According to r2SCAN+rVV10, Hf4Ni4BiSb3 (#11) has a volume of 21 Å³/atom.

At the HISS level, Y3ScGa2Se6 (Cm) (-0.8% biaxial strain in the (100) plane) shows a volume of 24 Å³/atom.

At the r²SCAN level, LiHgPS4 (#82) shows a volume of 24 Å³/atom.

At the r²SCAN level, SnGe (Amm2) (-1% uniaxial strain along [100]) shows a volume of 23 Å³/atom.